DFT results

Sc6CO6 in R-3m was studied in r2SCAN meta-GGA, where its magnetic moment equals 0.0 μB/atom.
La2Pd3Ga2 in Cmcm was studied in r2SCAN meta-GGA, where its magnetic moment equals 0.0 μB/atom.
Within r2SCAN meta-GGA, RhAl2 in Fm-3m is found to have a magnetic moment of 0.0 μB/atom.
Within r²SCAN+U, Co5MnAu6O12 in C2/m is found to have a magnetic moment of 0.0 μB/atom.
Within r²SCAN+rVV10, Li2Mg5Ti3O5N3F2 in P4/mmm is found to have a magnetic moment of 0.0 μB/atom.
Ba16HgPt7O24 in Amm2 was studied in HSE06 hybrid DFT, where its magnetic moment equals 0.0 μB/atom.
BaCaW2O8 in C2/m was studied in HSE06 hybrid DFT, where its magnetic moment equals 0.0 μB/atom.
Cu3TaPdTe4 in P-43m was studied in r²SCAN+rVV10, where its magnetic moment equals 0.0 μB/atom.